compound, space group, case, theory, remark, result
Sc2AlBN4, Pm, -, HSE06, -, calculated energy gap 3.24 eV
Sn₂Cu₃Co₃, #47, +1% uniaxial strain along [010], PBEsol, -, net magnetic moment μ 0.17 Bohr magnetons per atom
Cu₂Ni₃Ag, #164, on the lattice of CoNi3Cu2, r2SCAN, -, elastic modulus C13 168.0 GPa; elastic modulus C33 434.3 GPa; elastic modulus C44 65.80 GPa; maximum local spin moment 0.434 μ_B; ν_VRH 0.351; longitudinal wave speed c_L in a polycrystal 6.048 km s⁻¹
Ba2Ti2O5, Pmmm, -, PBEsol, -, net magnetic moment μ 0.05 Bohr magnetons per atom
MnTiCl6, R-3, -, HSE06, -, calculated energy gap 2.62 eV
ZnCd₂PbSe₄, #8, -0.8% biaxial strain in the (010) plane, HSE06, -, "calculated smallest valence-to-conduction band gap at the same k-point 2.007 eV; strain energy E_s 0.886 meV/atom; average in-plane normal stress (+ tensile, − compressive) -0.513 GPa"
Ni₄Fe₃V₂, #12, -, r2SCAN, doubtful: it includes the strain energy of another functional's geometry, E_f -0.09 eV/atom
L12 Ru₃Nb, #221, +1.2% uniaxial strain along [110], vdW-DF3-opt1, -, electronic density of states near the Fermi level (within about 0.2 eV) 1.151 states/eV per atom; mean magnitude of the group velocity on the Fermi surface 4.678 10⁵ m/s